First-principles data

crystal	case	functional	remark	Bader charge on the reacting Hf atom in the transition state [e]	Bader charge on the reacting O atom in the transition state [e]	Bader charge on the reacting Ge atom in the transition state [e]	Bader charge on the reacting H atom in the transition state [e]
amorphous HfO2 surface bearing 6.7 OH groups per nm²	reaction Ge2H6 → GeH2(GeH3)* + H*, 1.19 nm² cell	r2SCAN+rVV10	one patch of a glass that a learned potential made; other bonds change too	2.64	-1.30	1.24	-0.57